Compound & Symmetry & System & Functional & Remark & Result \\
\hline
ThCr2Si2-type ErFe2Ge2 & I4/mmm & (100) surface, 5.9 Å film & SevenNet-l3i5 (machine-learned potential) & - & surface energy 1.47 J/m^2 \\
Hf5ZrSi3 & Amm2, No. 38 & - & PET-MAD-S 1.6 (machine-learned potential) & - & compression modulus 126 GPa \\
ZrSn2S6 & P-31m, No. 162 & 2D sheet, 2-layer stack & PET-OMAD-S+D3(BJ) (machine-learned potential) & - & cleavage energy 0.53 J/m^2 \\
Cs2Li2SiO4 & P-1, No. 2 & - & GGA-PBEsol & doubtful & harmonic average of the effective mass of holes over crystal directions 3.384 m₀ \\
LaMnGe & P4/nmm, No. 129 & Ge-site In (InGe), 1-in-8 replacement & GGA-PBEsol & - & energy of substitution 1.51 eV \\
Pd6Sb2P & P31m, No. 157 & neutral Sb on the Pd site (SbPd) (12-fold site), 27-site supercell, all Δμ = 0 relative to the elemental phases & GGA-PBEsol & - & E_form 1.29 eV \\
LiZrCoGe & F-43m & neutral Ge-on-Li antisite, 32-atom cell & LDA & doubtful & total magnetic moment per cell 0.000 μB; maximum local spin moment 0.000 μB \\
BaRuZnP & - & (100) film, about 8 Å thick (on the ordered crystal's own axes), with Os for the outermost Ru & r²SCAN & - & workfunction 2.83 eV \\
ZnIn2S2Se2 & P1, No. 1 & Se-site As (AsSe) (site 2 of 2), 1-in-10 replacement & LDA & doubtful: it includes the strain energy of another functional's geometry & energy of substitution 1.84 eV \\
Sc4SiTe3 & I4/mmm & Ni substituting for Si, 1 in 4 & HISS & - & density of states N(E) averaged over approximately EF ± 0.4 eV 0.313 states/eV per atom \\
chromium gallium carbide MAX phase & - & Cr-site Re (ReCr), 1-in-16 replacement & HSE & doubtful: it includes the strain energy of another functional's geometry & energy of substitution -8.75 eV \\
La2Ag3Ni & Pmm2, No. 25 & - & OFR2 & - & calculated bandgap 0.00 eV \\